Simulation summary

Task: estimate the rev-vdW-DF2 result for the transition state for nitrogen diffusion into stepped ruthenium(10-15) (N areal density 1.0 × 10¹⁴ cm⁻², lowest-energy subsurface site no deeper than 2.15 Å ↔ lowest-energy site at 2.15–4.3 Å depth).
Answer: maximum relaxation distance of any host atom 0.37 angstrom and host-lattice distortion energy E_dist 1.78 eV